Simulation summary

Q: What does r2SCAN+rVV10 give for the reaction S-S + HBr → S-Br + H-S of one molecule with one S-S bond in vitreous GeS<sub>2</sub> (at one 2.06 Å bond picked as typical, with the attacked S bonded to 1 S and 1 Ge, and the leaving S to 1 S and 1 Ge at an angle of 102° to the bond, at the transition state) (remark: a learned potential made the glass; the highest of 2 saddles; a higher saddle may lie on the way)?
A: The attacked-S Bader charge is -0.20 e, the leaving S Bader charge is 0.00 e, the Bader charge of the bromine from the molecule is -0.63 e and the net Bader charge on the transferring H is 0.10 e.